Computed values

PdCo2Pt5Ni2 in P2/m, +2% uniaxial strain along [100]; DFT (PBEsol); D(E) averaged from about 0.2 eV below to about 0.2 eV above EF: 1.196 states/eV per atom; spin polarisation in the vicinity of the Fermi level: -48.82 %; largest atomic spin magnetic moment: 1.934 μ_B; energy relative to the unstrained structure: 4.771 meV per atom; uniaxial stress σ (positive in tension): 5.656 GPa
tetragonal NbMoAl6 in P4/mmm, -4.5% strain along the [001] axis, no transverse cell relaxation; HSEsol; D(E) averaged from about 0.2 eV below to about 0.2 eV above EF: 0.302 states/eV per atom; energy relative to the unstrained structure: 32.16 meV per atom; uniaxial stress σ (positive in tension): -15.32 GPa
trigonal La2Cu6In in P-3m1; DFT (PBEsol); D(E) averaged from about 0.2 eV below to about 0.2 eV above EF: 0.555 states/eV per atom
hexagonal HoFe3Cu2 in P6/mmm; PBEsol+SOC; D(E) averaged from about 0.2 eV below to about 0.2 eV above EF: 1.744 states/eV per atom; largest atomic spin magnetic moment: 3.414 μ_B; magnitude of the largest atomic orbital magnetic moment: 3.963 μ_B